DFT results

With DFT-r2SCAN, we obtain for GaPdSc [Pnma, #62] a mean absorption of a small sphere in water from 700 to 1350 nm of 7.2 μm² per μm³ and a mean absorption of a small sphere in water from 400 to 700 nm of 19.6 μm² per μm³.
Calculations on AgPd₅Se [P4/mmm, #123] with DFT-r2SCAN yield a mean absorption of a small sphere in water from 700 to 1350 nm of 4.7 μm² per μm³ and a mean absorption of a small sphere in water from 400 to 700 nm of 17.8 μm² per μm³.